W2IrNi [Pmm2], uniaxially strained by +1.5% along [100]
functional: HSE12s
theoretical bandgap: 0.00 eV

MgCdSi2P4 [I-4], +2.4% biaxial strain in the (001) plane
functional: PET-MAD-S 1.6 (machine-learned potential)
volume: 21.4 Å3/atom

cubic perovskite SrFeO3 [Pm-3m], uniaxially strained by +1.5% along [001]
functional: r²SCAN+rVV10
volume: 11.2 Å3/atom

GaB2NAs2 [P3m1], at 3 GPa
functional: r2SCAN
remark: without LO-TO splitting
highest-frequency Γ mode without LO–TO splitting: 917 cm^-1

hexagonal ZnS, uniaxially strained by +2.25% along [1-100]
functional: r2SCAN
average transverse strain: -0.627 %

CuSc3P2Te2 [P-4m2]
functional: HSE06
theoretical direct gap Eg,dir: 1.766 eV

Ga2Al2N3P [Pmm2]
functional: PET-OMAD-S (machine-learned potential)
formation energy from the elements: -0.74 eV/atom

ScIrSi3 [I4mm], fixed YIrSi3 cell
functional: HSE06
theoretical bandgap: 0.00 eV